DFT results

MS-PBEl predicts that neutral selenium on the tungsten site (site 2 of 3) in W₃TaS₅Se₃ (Cm) (24-atom simulation cell) has a D(E) averaged from about 0.4 eV below to about 0.4 eV above E_F of 0.174 states/eV per atom. HSE gives GeSi₃C₃Sn (P3m1) a D(E) averaged from about 0.4 eV below to about 0.4 eV above E_F of 0.099 states/eV per atom. GAM predicts that a neutral H interstitial in YTi2Rh2 (I4/mmm) (25-atom cell) has a D(E) averaged from about 0.4 eV below to about 0.4 eV above E_F of 0.925 states/eV per atom. AM05 gives a palladium atom occupying a molybdenum lattice site in gamma-molybdenum monocarbide (P6̄m2) (on 1 of 18 sublattice sites) a D(E) averaged from about 0.4 eV below to about 0.4 eV above E_F of 0.293 states/eV per atom. GGA-PBEsol predicts that Mo substituting for Ti (site 1 of 3) in Ti5Si (Cmmm) (1 in 30) has a D(E) averaged from about 0.4 eV below to about 0.4 eV above E_F of 1.264 states/eV per atom. v2-sregTM predicts that ScB₄ (P4/mbm) has a D(E) averaged from about 0.4 eV below to about 0.4 eV above E_F of 0.129 states/eV per atom. HSE predicts that an iron atom occupying a titanium lattice site (site 1 of 2) in NbTi₂HfN₄ (P4mm) (on 1 of 8 sublattice sites) has a D(E) averaged from about 0.4 eV below to about 0.4 eV above E_F of 0.298 states/eV per atom, a spin polarisation of the electronic states near the Fermi level of -2.67 %, a net μ_spin per cell of 3.367 Bohr magnetons and a maximum spin magnetic moment on a single atom of 3.369 Bohr magnetons. vdW-DF3-opt2 predicts that a hafnium atom occupying a lanthanum lattice site in PtRh₂LaB (P2/m) (on 1 of 6 sublattice sites) has a D(E) averaged from about 0.4 eV below to about 0.4 eV above E_F of 0.319 states/eV per atom. r²SCAN gives neutral niobium on the molybdenum site (next to 3 C and 3 N) in Mo₃NbC₂N₂ (P6̄m2) (32-atom simulation cell) a D(E) averaged from about 0.4 eV below to about 0.4 eV above E_F of 0.255 states/eV per atom. HSE gives a rhenium atom occupying a vanadium lattice site in CV₂ (P3̄m1) (on 1 of 18 sublattice sites) a D(E) averaged from about 0.4 eV below to about 0.4 eV above E_F of 0.360 states/eV per atom. HSE gives Ti₃Al₄C₆ (R3̄m) a D(E) averaged from about 0.4 eV below to about 0.4 eV above E_F of 0.117 states/eV per atom. GGA-PBEsol gives a manganese atom occupying an indium lattice site in In₂Au (Fm3̄m) (on 1 of 16 sublattice sites) a D(E) averaged from about 0.4 eV below to about 0.4 eV above E_F of 0.358 states/eV per atom, a spin polarisation of the electronic states near the Fermi level of -6.17 %, a net μ_spin per cell of 4.356 Bohr magnetons and a maximum spin magnetic moment on a single atom of 4.188 Bohr magnetons.